Simulation summary

Within transition-state theory on rev-vdW-DF2//r²SCAN+rVV10, the reaction [C5H7O2]* + WCl5 → Cl* + [C5H7O2]WCl4 at a full inhibitor layer of acetylacetone (enol) (bound by Hacac + NH2* → C5H7O2* + NH3; 3.4 per nm²), less one molecule per cell, on amorphous Si<sub>3</sub>N<sub>4</sub> surface with 4.3 NH<sub>2</sub> nm⁻² and 4.3 NH nm⁻² (1.16 nm² cell, gas at 10 Pa) (remark: not checked against measurements; its edge-sharing tetrahedra may be unusually reactive; one patch of a glass that a learned potential made; the slab has a lower form; with estimated vibrations) is found to have a log10 of the rate constant of the reaction from the adsorbed state in s⁻¹ (400 °C) of -12.9.